Calculated properties

Crystal  Space group  Case  Functional  Remark  Result
Ge3Si7  Cm  +1% biaxial strain in the (100) plane  GFN1-xTB (tight binding)  -  harmonic average of the effective mass of holes over crystal directions 0.237 m_0; ΔE vs. the undeformed cell 2.185 meV/atom; half-trace of the in-plane stress tensor (compression negative) 1.518 GPa
NbZrSrKO₆  P4/nmm, no. 129  -  DFT (r2SCAN)  doubtful  harmonic average of the effective mass of holes over crystal directions 1.607 m_0
TiGeSi₂N₄O₂  P1, no. 1  uniaxial strain ∥ [010]: -1%  DFT (PBE)  doubtful  harmonic average of the effective mass of holes over crystal directions 2.949 m_0
ordered Mg₀.₁₂₅Cd₀.₁₂₅Zn₀.₇₅O  Cm, no. 8  (001)-plane biaxial strain: +0.5%  DFT-LDA  -  harmonic average of the effective mass of holes over crystal directions 0.507 m_0
AlInZn₂O₅  P6₃/mmc, no. 194  -  DFT (r2SCAN)  -  harmonic average of the effective mass of holes over crystal directions 1.314 m_0
SnMgO₂  P4mm, no. 99  -  rev-vdW-DF2  -  harmonic average of the effective mass of holes over crystal directions 1.718 m_0
PbAl2HfO6  Imm2  -2% biaxial strain in the (010) plane  DFT (PBE)  -  harmonic average of the effective mass of holes over crystal directions 1.371 m_0; ΔE vs. the undeformed cell 8.355 meV/atom; half-trace of the in-plane stress tensor (compression negative) -6.059 GPa
HfSi₃O₈  C2, no. 5  external pressure of 9 GPa  DFT (PBE)  doubtful  harmonic average of the effective mass of holes over crystal directions 1.517 m_0
β-Ga₂Se₃  Cc, no. 9  -  GLLB-SC  -  harmonic average of the effective mass of holes over crystal directions 0.405 m_0
Pt₂SnS₆  -  nanosheet  DFT (PBE)  -  harmonic average of the effective mass of holes over crystal directions 0.993 m_0
AgK₃Cs₂O₂Te  P4̄m2, no. 115  -  DFT (PBEsol)  doubtful  harmonic average of the effective mass of holes over crystal directions 1.371 m_0
GeBi2S2Te2  R3m  -  r2SCAN+rVV10  -  harmonic average of the effective mass of holes over crystal directions 1.406 m_0
MoSSe  P6̄m2, no. 187  -  PBE+D3(BJ)  -  harmonic average of the effective mass of holes over crystal directions 0.788 m_0
TaLaMg₂N₄  I4̄m2, no. 119  -  DFT (PBE)  -  harmonic average of the effective mass of holes over crystal directions 0.562 m_0
Ni₃Rb₂S₄  Fmmm, no. 69  -  LAK  doubtful  harmonic average of the effective mass of holes over crystal directions 1.865 m_0
AlGaS₃  Cm, no. 8  -  DFT (PBE)  doubtful  harmonic average of the effective mass of holes over crystal directions 1.072 m_0
Ti₃SiO₈  P2/m, no. 10  (001)-plane biaxial strain: -2.4%  DFT (PBEsol)  -  harmonic average of the effective mass of holes over crystal directions 3.685 m_0; ΔE vs. the undeformed cell 12.61 meV/atom; half-trace of the in-plane stress tensor (compression negative) -8.472 GPa
ordered W₀.₂₅Mo₀.₇₅O₃  Pm, no. 6  uniaxial strain ∥ [100]: +0.75%  vdW-DF-cx  -  harmonic average of the effective mass of holes over crystal directions 1.748 m_0
ordered Mg₀.₂Zn₀.₈S  R3m, no. 160  (0001)-plane biaxial strain: +3%  DFT (PBE)  -  harmonic average of the effective mass of holes over crystal directions 0.480 m_0; ΔE vs. the undeformed cell 14.65 meV/atom; half-trace of the in-plane stress tensor (compression negative) 3.617 GPa
ordered WSe₁.₅S₀.₅  -  nanosheet, biaxially strained in plane by +1%  GFN1-xTB (tight binding)  -  harmonic average of the effective mass of holes over crystal directions 0.770 m_0; ΔE vs. the undeformed cell 2.386 meV/atom; average in-plane stress σ_2D (+ tensile, − compressive) 1.217 N/m
ordered Zn₀.₅Cd₀.₅Ga₀.₅Al₁.₅O₄  R3m, no. 160  -  DFT (r2SCAN)  -  harmonic average of the effective mass of holes over crystal directions 1.090 m_0
ordered CsPbCl₁.₅Br₁.₅  P4̄m2, no. 115  under biaxial strain of +2% in the (001) plane, other dimensions fixed  DFT (PBEsol)  -  harmonic average of the effective mass of holes over crystal directions 0.174 m_0; ΔE vs. the undeformed cell 5.089 meV/atom; half-trace of the in-plane stress tensor (compression negative) 1.084 GPa
α-quartz-type GaAsO₄  P3₁21, no. 152  [112̄0] axis strained by -2.4%, remaining dimensions unchanged  DFT (PBEsol)  doubtful  harmonic average of the effective mass of holes over crystal directions 5.491 m_0
SrSe  Fm3̄m, no. 225  +3.6% shear, axes [001] and [110]  DFT (r2SCAN)  -  harmonic average of the effective mass of holes over crystal directions 0.496 m_0; ΔE vs. the undeformed cell 2.964 meV/atom; τ_shear 0.831 GPa